Q: What does r2SCAN meta-GGA give for orthorhombic Ca5CuAg2 in Pbam?
A: The ΔHf is -0.14 eV atom⁻¹.

Q: What does r²SCAN+rVV10 shifted to the HSE06 gap give for monoclinic InGa2Br8 in C2/m?
A: The refractive index nb at 589 nm is 1.94, the refractive index at 589 nm in a direction 17° from the a axis is 1.97 and the n at 589 nm along the indicatrix axis 22° from the crystallographic c axis is 2.14.

Q: What does r2SCAN meta-GGA give for B2 WMo in Pm-3m (remark: metallic, and in good metals electrons carry most of the heat)?
A: The electronic thermal conductivity κe at 300 K estimated using the Wiedemann-Franz law is 120 W/(m K), the B/G ratio is 2.08, the longitudinal sound velocity is 5.76 km/s, the shear wave velocity is 3.12 km/s, the Debye-averaged speed of sound is 3.48 km/s, the Debye temperature is 413 K and the theoretical minimum κL is 1.1 W/(m K).

Q: What does r²SCAN+U+rVV10 give for cubic Cs2NaMoBr6 in Fm-3m?
A: The calculated energy gap is 2.94 eV.

Task: estimate the r2SCAN meta-GGA result for Cr2Ni6Ir in Fmmm.
Answer: cell volume per atom 11.4 A^3/atom

Task: estimate the r2SCAN meta-GGA result for orthorhombic FeZnGe in Pmmm.
Answer: ε″ (interband, 3 eV) 16 and ε″ (interband, 5 eV) 12

Task: estimate the r2SCAN meta-GGA result for orthorhombic Nb12IrSn3 in Pmmm.
Answer: real part of the dielectric function at 633 nm -6.9 and imaginary part of the dielectric constant at a wavelength of 633 nm 32

Q: What does r2SCAN meta-GGA give for orthorhombic TaNi2Cu in Pmmn?
A: The occupation n_5d per Ta atom is 4.2, the occupied Ta 5d band centre relative to EF is -3.28 eV, the occupation n_3d per Ni atom is 8.8, the occupied Ni 3d band centre relative to EF is -2.39 eV, the occupation n_3d per Cu atom is 9.6 and the occupied Cu 3d band centre relative to EF is -3.75 eV.

Task: estimate the r2SCAN meta-GGA result for monoclinic CsNaPuO3 in P2_1/m.
Answer: unsigned on-site spin magnetic moment (Pu, w/ SOC) 3.34 Bohr magnetons and total spin magnetic moment with spin-orbit coupling 3.85 μB per formula unit

Task: estimate the r2SCAN meta-GGA result for tetragonal Rh2CuIn in P4/mmm.
Answer: cell volume per atom 14.6 A^3/atom

Task: estimate the HSE06 hybrid DFT result for monoclinic Na2Mn2Cl7 in C2/m.
Answer: maximum absolute local magnetic moment on Mn (atomic-sphere integration) 4.08 Bohr magnetons

Q: What does r2SCAN meta-GGA give for orthorhombic CaW2B6 in Immm?
A: The EFG tensor eigenvalue Vzz for Ca is 0.78 ×10²¹ V/m², the (Vxx − Vyy)/Vzz at the Ca site is 0.41, the absolute value of eQV_zz/h at the calcium nucleus is 0.765 MHz, the highest ν_NQR(Ca) is 0.161 MHz, the EFG tensor eigenvalue Vzz for W is 16.6 ×10²¹ V/m² and the (Vxx − Vyy)/Vzz at the W site is 0.01.

Task: estimate the r²SCAN+rVV10 result for CaGeTe2 in Pm.
Answer: absolute value of eQV_zz/h at the germanium nucleus 5.34 MHz and highest ν_NQR(Ge) 0.853 MHz

Task: estimate the r2SCAN meta-GGA result for tetragonal ScZr12Al3 in P4/mmm.
Answer: EFG tensor eigenvalue Vzz for Sc -0.92 ×10²¹ V/m², (Vxx − Vyy)/Vzz at the Sc site 0.00, absolute value of eQV_zz/h at the scandium nucleus 4.91 MHz and highest ν_NQR(Sc) 1.05 MHz

Q: What does r²SCAN+rVV10 give for Ba2SmUS6 in P21/c?
A: The first-neighbor distance r(U–S) is 2.60 Å, the first-neighbor distance r(Sm–S) is 2.74 Å and the first-neighbor distance r(Ba–S) is 3.14 Å.

Task: estimate the r²SCAN+U+rVV10 result for CsCuFe2I8 in C2/m.
Answer: unsigned on-site spin magnetic moment (Fe, w/ SOC) 3.75 Bohr magnetons